DFT results

Crystal	Space group	Case	Theory	Remark	Formation energy E_f [eV]
bcc metallic lithium	-	neutral lithium self-interstitial (Li_i), 54-atom cell, from the pure elements	PBEsol	-	0.58
CdCl2 (cadmium(II) chloride)	-	neutral chlorine-site vacancy (V_Cl) in a sheet, under +0.8% of biaxial strain in its plane, 36-atom cell, Cl-rich	PBEsol	-	3.39
orthorhombic OsB2	Pmmn	neutral H interstitial, 24-atom cell, B-rich	LAK	doubtful: it includes the strain energy of another functional's geometry	2.04
andalusite (Al2SiO5)	-	neutral oxygen-site vacancy (V_O) (site 1 of 4), 32-atom cell, from the pure elements	r2SCAN	doubtful	6.44
ordered In0.5Ga0.5N	P3m1	neutral lithium interstitial defect (Li_i), under +1% of biaxial strain in the (0001) plane (on the ordered crystal's own axes), 36-atom cell, from the pure elements	LDA	doubtful: it includes the strain energy of another functional's geometry	0.29
Zn2SeTe	Cm	neutral O interstitial, under -1.5% of biaxial strain in the (11-20) plane, 32-atom cell, from the pure elements	r2SCAN+rVV10	doubtful: it includes the strain energy of another functional's geometry	-0.20
ordered Ba0.5Sr0.5Zr0.5Ti0.5O3	F-43m	neutral oxygen-site vacancy (V_O), 30-atom cell, from the pure elements	MACE-MPA-0+D3(BJ) (machine-learned potential)	-	5.63
AlTaO4 (aluminium tantalate)	C2/m	neutral tantalum on the aluminum site (Ta_Al), 36-atom cell, from the pure elements	SevenNet-l3i5 (machine-learned potential)	-	2.97
MgCdPI	P3m1	neutral phosphorus-site vacancy (V_P), under -1% of biaxial strain in the (0001) plane (on the ordered crystal's own axes), 36-atom cell, from the pure elements	AM05	doubtful: it includes the strain energy of another functional's geometry	1.63
GeH	-	neutral Ge vacancy in a sheet, 36-atom cell, Ge-rich	rev-vdW-DF2	doubtful: it includes the strain energy of another functional's geometry	1.29
ordered Sn0.75Ge0.25O2	Pmmm	neutral oxygen-site vacancy (V_O) (site 4 of 4), 24-atom cell, from the pure elements	PBEsol	-	3.89
HfTi4Se10	P-3m1	neutral Ti vacancy (site 1 of 2), 45-atom cell, from the pure elements	optB88-vdW	doubtful: it includes the strain energy of another functional's geometry	5.65